Computed values

LaSc₂Al₃ in P4/mmm, No. 123, (1 1 0) surface plane, 12.2 Å thick layer by MACE-MPA-0 (machine-learned potential) -> surface formation energy 1.06 J/m^2
Ti₃Se in Cmcm, No. 63, (0 1 0) surface plane, 14.1 Å thick layer by DFT-r2SCAN -> surface formation energy 2.12 J/m^2
BaMnWO₆ in P312, No. 149, (112̄0) surface plane, 7.6 Å thick layer by LDA+U (remark: doubtful: it includes the strain energy of another functional's geometry) -> surface formation energy 1.20 J/m^2
Si2CSn in Fmm2, (100) surface, 12.8 Å film by DFT (LDA) (remark: doubtful: it includes the strain energy of another functional's geometry) -> surface formation energy 1.12 J/m^2
V₅W₄Ru in P4/mmm, No. 123, (1 0 1) surface plane, 8.9 Å thick layer by r2SCAN+D3(BJ)-ATM -> surface formation energy 3.91 J/m^2
SrPt₂InSb in P2₁/m, No. 11, (0 1 0) surface plane, 6.8 Å thick layer by TM (remark: doubtful: it includes the strain energy of another functional's geometry) -> surface formation energy 1.06 J/m^2
TaNb3Mo in P-1, (100) surface, 10.3 Å film by r2SCAN+SOC (remark: doubtful: it includes the strain energy of another functional's geometry) -> surface formation energy 2.66 J/m^2
FeCo₆Ga₅ in Cmmm, No. 65, (0 1 0) surface plane, 6.0 Å thick layer by PET-OMat-S (machine-learned potential) -> surface formation energy 1.41 J/m^2
Sc₂RuSn in P4/mmm, No. 123, (1 1 0) surface plane, 4.5 Å thick layer by SCAN+rVV10 (remark: doubtful: it includes the strain energy of another functional's geometry) -> surface formation energy 1.56 J/m^2
HfCuSiAs in P4/nmm, No. 129, (1 0 0) surface plane, 5.4 Å thick layer by PET-OMat-S (machine-learned potential) -> surface formation energy 1.60 J/m^2
HgZn2S3 in Fdd2, (010) surface, 11.7 Å film by BEEF-vdW (remark: doubtful: it includes the strain energy of another functional's geometry) -> surface formation energy 0.35 J/m^2
Na₄GaI₅ in C2/m, No. 12, (1 0 0) surface plane, 13.1 Å thick layer by DFT-HSE06 -> surface formation energy 0.25 J/m^2
CrRu₅ in Cm, No. 8, (0 1 0) surface plane, 4.0 Å thick layer by DFT-r2SCAN -> surface formation energy 3.23 J/m^2
Fe₂NiGa in I4/mmm, No. 139, (1 0 0) surface plane, 6.9 Å thick layer by BEEF-vdW (remark: doubtful: it includes the strain energy of another functional's geometry) -> surface formation energy 1.92 J/m^2
La₆Te₃SeS₂ in C2/m, No. 12, (0 1 0) surface plane, 12.9 Å thick layer by vdW-DF (remark: doubtful: it includes the strain energy of another functional's geometry) -> surface formation energy 0.93 J/m^2
IrSi in P21/c, (100) surface, 8.4 Å film by r2SCAN+rVV10 (remark: doubtful: it includes the strain energy of another functional's geometry) -> surface formation energy 2.03 J/m^2
SrPdRuGe2 in I-4m2, (100) surface, 8.4 Å film by rMS-RPBEl (remark: doubtful: it includes the strain energy of another functional's geometry) -> surface formation energy 1.21 J/m^2
IrCo₂Cu₂Al₅ in C2/m, No. 12, (0 1 0) surface plane, 6.0 Å thick layer by BLYP (remark: doubtful: it includes the strain energy of another functional's geometry) -> surface formation energy 1.30 J/m^2
Be₂SeTe in I4̄2d, No. 122, (1 1 0) surface plane, 7.6 Å thick layer by DFT-r2SCAN -> surface formation energy 0.47 J/m^2
Sc₆PtTe₂ in P6̄2m, No. 189, (101̄0) surface plane, 6.7 Å thick layer by HSE12 (remark: doubtful: it includes the strain energy of another functional's geometry) -> surface formation energy 0.79 J/m^2
UWC₂ in Pnma, No. 62, (0 1 0) surface plane, 8.0 Å thick layer by DFT-r2SCAN -> surface formation energy 3.11 J/m^2
HfWTi₂O₈ in Cmmm, No. 65, (0 1 0) surface plane, 10.0 Å thick layer by DFT-HSE06 (remark: doubtful: it includes the strain energy of another functional's geometry) -> surface formation energy 0.54 J/m^2
GaVO4 in C2/m, (001) surface, 12.4 Å film by PET-MAD-S 1.6+D3(BJ) (machine-learned potential) -> surface formation energy 0.59 J/m^2
NaBeP in P6̄m2, No. 187, (112̄0) surface plane, 20.1 Å thick layer by DFT-PBEsol -> surface formation energy 1.02 J/m^2
YRuO3 in Pnma, (001) surface, 10.2 Å film by DFT-r2SCAN (remark: doubtful: a missing or small moment may come from starting with too little spin, or none) -> surface formation energy 1.73 J/m^2
B20 chromium monogermanide, (0 0 1) surface plane, 4.7 Å thick layer by SevenNet-0 (machine-learned potential) -> surface formation energy 1.04 J/m^2
Zn₂SnSiN₄ in Pmn2₁, No. 31, (0 1 0) surface plane, 11.2 Å thick layer by r2SCAN+D3(BJ)-ATM -> surface formation energy 1.38 J/m^2
KCdBiCl6 in P312, (11-20) surface, 10.4 Å film by AM05 (remark: doubtful: it includes the strain energy of another functional's geometry) -> surface formation energy 0.20 J/m^2
V₂Pd₂C in R3̄m, No. 166, (101̄1) surface plane, 9.8 Å thick layer by DFT-PBEsol -> surface formation energy 2.16 J/m^2
Hf2In5 in P4/mbm, (100) surface, 15.3 Å film by r2SCAN+SOC -> surface formation energy 1.28 J/m^2
V₅Mo₃ in P4/mmm, No. 123, (1 1 0) surface plane, 6.4 Å thick layer by DFT-HSE06 (remark: doubtful: it includes the strain energy of another functional's geometry) -> surface formation energy 2.97 J/m^2
NiAu₂Sn₄ in C2/m, No. 12, (0 0 1) surface plane, 11.5 Å thick layer by r2SCAN+rVV10 -> surface formation energy 1.12 J/m^2